Ni3ZnAs2 [P6/mmm], (10-11) surface, no spin
functional: DFT-r2SCAN
surface formation energy: 0.81 J m⁻²

Mg$_{3}$Sb$_{2}$As$_{4}$ [No. 12]
functional: r2SCAN+rVV10
calculated band gap E$_{g}$: 0.12 eV

NbMoSn2 [Pmma]
functional: DFT-r2SCAN
net spin moment: 0.00 μB/atom

Zr3Co3GaSi2 [P-62m]
functional: DFT-r2SCAN
shear modulus: 94 GPa
Young's modulus of elasticity: 233 GPa

Ga$_{3}$ZrO$_{6}$ [No. 7]
functional: DFT-r2SCAN
calculated density: 5.95 g/cc
energy above the convex hull of competing phases: 45 meV atom⁻¹
cohesive energy E$_{c}$: 5.60 eV/atom

K$_{12}$Ga$_{5}$Ge$_{7}$H$_{41}$(001) slab [No. 6]
functional: DFT-r2SCAN
surface formation energy: 0.13 J m⁻²

SrCoN [Cmcm]
functional: DFT-r2SCAN
calculated density: 5.00 g/cc
energy above the convex hull of competing phases: 11 meV atom⁻¹
cohesive energy E$_{c}$: 4.35 eV/atom

LaInGa2O6 [Ibca]
functional: r2SCAN+rVV10
net spin moment: 0.00 μB/atom

TaZn [No. 194]
functional: DFT-r2SCAN
volume per atom: 15.5 Å3/atom

YAlSiTe [No. 156]
functional: r2SCAN+rVV10
net spin moment: 0.00 μB/atom

diamond-cubic Ge [Fd-3m]
functional: DFT-r2SCAN
calculated density: 5.28 g/cc
energy above the convex hull of competing phases: 1 meV atom⁻¹
cohesive energy E$_{c}$: 3.88 eV/atom
measured: density 5.3 g/cm³, cohesive energy 372 kJ/mol, or 3.86 eV per atom (0 K)

CdMn$_{2}$UO$_{6}$ [No. 146]
functional: r2SCAN+U
net spin moment: 0.00 μB/atom

cuspidine-type Nd$_{4}$Al$_{2}$O$_{9}$
functional: DFT-r2SCAN
bulk modulus B$_{0}$: 128 GPa

wurtzite MnO [P63mc], (11-20) surface
functional: r2SCAN+U
surface formation energy: 1.14 J m⁻²

CdGaAlS$_{4}$ [No. 82]
functional: DFT-HSE06
calculated band gap E$_{g}$: 3.54 eV

D88 Mn$_{5}$Ge$_{3}$
functional: DFT-PBEsol
shear modulus: 24 GPa
Young's modulus of elasticity: 68 GPa